First-principles data

compound, space group, case, functional, remark, result
one Ti atom on a free-standing 1H-MoS₂ sheet with an isolated Mo vacancy, -, "where it lands, in a periodic sheet of 80 atoms", HSE06+rVV10 on r²SCAN+rVV10 geometries, -, highest filled level relative to the vacuum (on the atom's side) -6.31 eV; lowest empty level relative to the vacuum (on the atom's side) -5.63 eV
"unsupported MgO(100) film (NaCl structure, Fm-3m, 8 cation layers)", -, "2×2 cell, with 2 HF taken up on each face per 35 Å² cell", r²SCAN+rVV10, not checked against measurements, mean bond length of F bound to 1 cation (at the surface) 1.89 Å; mean Bader charge of F bound to 1 cation (at the surface) -0.85 e; mean bond length of F bound to 5 cations (at the surface) 2.16 Å; mean Bader charge of F bound to 5 cations (at the surface) -0.92 e; mean bond length of O bound to 5 cations (at the surface) 2.07 Å; mean Bader charge of O bound to 5 cations (at the surface) -1.65 e
α-quartz SiO2, P3221, "interstitial Fe, net spin 3 μB at charge +1 and 4 μB at charge 0, in a metastable form at charge +1", HISS, from an extrapolated curve; such values missed their lab check, "relaxation energy (charge 0, from the geometry of charge +1) 2.65 eV"
gaseous Hf(SH), -, name: (sulfanyl)hafnium, ωB97X-D3(BJ), the neutral has a lower form, harmonic wavenumber (mode 1 of 3 in ascending order) 339 cm-1; harmonic wavenumber (mode 2 of 3 in ascending order) 436 cm-1; harmonic wavenumber (mode 3 of 3 in ascending order) 2649 cm-1
an adatom of Zr on free-standing monolayer 2H-MoS2, -, -, r²SCAN+rVV10, the same atoms are lower as another defect; not checked against measurements, formation energy when neutral (from hcp Zr) 2.98 eV
an extra Sn atom in hydrogenated amorphous silicon nitride (SiN:H) with 20% H, -, "charge +4, Fermi level at mid-gap, mean over cells' lowest sites", DD-PBE0 on r²SCAN geometries, not checked against measurements; the glass is a bond-switching model; the guest binds to a flaw of the glass in some cells, solution energy (against a free Sn atom) 4.10 eV
baddeleyite-type HfO₂, -, "Hᵢ–Al_{Hf} pair, charge -1, spin 1/2, about C1 symmetry, nucleus: Al with 6 O at 1.87 to 2.13 Å, part of the defect, 4.24 Å from the atom with the most spin", hybrid DFT (HSE06), this charge is never the stable one; the isotropic part lacks core polarization, principal ²⁷Al hyperfine value (smallest in size) 0.39 MHz; principal ²⁷Al hyperfine value (middle in size) 0.45 MHz; principal ²⁷Al hyperfine value (largest in size) 0.76 MHz
an O vacancy with added H near the interface of amorphous HfO2 on amorphous SiO2, -, 0.3 Å into the amorphous HfO2 from interface 1, TASK, one site in one model; one charge is only metastable; the passivant doesn't stay bonded at the defect; includes a wider rearrangement of the stack; the same calculation in HSE06 missed its lab check, transition level above valence band of amorphous HfO2 (+3/+2) 5.91 eV; transition level above valence band of amorphous HfO2 (+2/+1) -1.82 eV
gaseous TiF(OMe)3, -, -, PBE0-D3(BJ), -, Ti-F distance (centre to ligand) 1.785 Å; Ti-O distance (centre to ligand) 1.775 Å; intrinsic atomic orbital charge on the central Ti 1.56 e; Bader charge on the central Ti 2.35 e
polar orthorhombic (Pca21) Hf0.5Zr0.5O2 with Ce on 6.25% of the cation sites, -, "(111) film at +1% biaxial strain, one quasi-random Hf15Zr15Ce2O64 cell, single domain, axis 1 the long one and 3 along the polarization as counted from fluorite", DFT (PBEsol), not checked against measurements, elastic constant C11 335 GPa; elastic constant C22 372 GPa; elastic constant C33 364 GPa; elastic constant C23 124 GPa; elastic constant C13 103 GPa; elastic constant C12 132 GPa
TiN(001)/a-Ta₂O₅/TiN(001) (+5.2 O/nm²), -, model's 17 Ta atoms bonded to six O in the amorphous Ta2O5 in a stack, PBEsol on r²SCAN geometries, atoms' shifts narrowly missed their lab check; one small model of the interface; the shift's zero is unsure by a few tenths of an eV, mean initial-state Ta 4f binding-energy shift (relative to the mean line 3 to 5.5 Å from the metal in the amorphous Ta2O5) 0.00 eV; lowest initial-state Ta 4f binding-energy shift (relative to the mean line 3 to 5.5 Å from the metal in the amorphous Ta2O5) -0.38 eV; highest initial-state Ta 4f binding-energy shift (relative to the mean line 3 to 5.5 Å from the metal in the amorphous Ta2O5) 0.84 eV
the gas-phase dissociative electron attachment e⁻ + BH2(NEt2) → BH(NEt2) + H⁻, -, -, ωB97M-V//ωB97X-D3(BJ), not checked against measurements, thermochemical threshold energy at 0 K 3.81 eV
decomposition of chemisorbed or physisorbed CH₂C(NH₂)NH₂ to surface-bound CH₂C(NH)NH₂ and H on Ni/Si-terminated NiSi(111), -, -, RPBE//rev-vdW-DF2, not checked against measurements, reaction energy (each species adsorbed separately) -0.55 eV
"In-Ga-Zn oxide (amorphous, 4:2:3 metal atomic ratio)", -, "32 In atoms, defect-free, quenched sample 3", r²SCAN with semicore states, "such values missed their lab check, which had only other elements; a learned potential made the glass", mean size of the quadrupole coupling C_Q of ¹¹⁵In (over all) 219 MHz; mean size of the quadrupole coupling C_Q of ¹¹⁵In (over the 3 bonded to 4 O) 293 MHz; mean size of the quadrupole coupling C_Q of ¹¹⁵In (over the 14 bonded to 5 O) 232 MHz; mean size of the quadrupole coupling C_Q of ¹¹⁵In (over the 14 bonded to 6 O) 196 MHz
gas-phase adduct of AlH(CH₃)₂ with CH₃OH preceding protonolysis to Al(CH₃O)(CH₃)₂ and H₂, -, singlet, ωB97X-D3(BJ), -, Al-H distance (bond that the reaction breaks) 1.61 Å; Al-H Mayer bond order (bond that the reaction breaks) 0.94; H-O distance (bond that the reaction breaks) 0.97 Å; H-O Mayer bond order (bond that the reaction breaks) 0.94; Al-O distance (bond that the reaction forms) 2.01 Å; Al-O Mayer bond order (bond that the reaction forms) 0.41
a free-standing (111) film of 5 cation layers cut from monoclinic (P21/c) ZrO2, -, with 4 HF taken up on each face per 49 Å² cell, LDA on r²SCAN+rVV10 geometries, not checked against measurements, "surface energy (mean of both faces, relative to the crystal and free HF at 0 K) -1.1 J/m²; energy relative to the bulk monoclinic (P21/c) phase and free HF at 0 K -333.3 meV per cation; energy change from the bare film (per HF taken up, negative if favorable) -2.004 eV"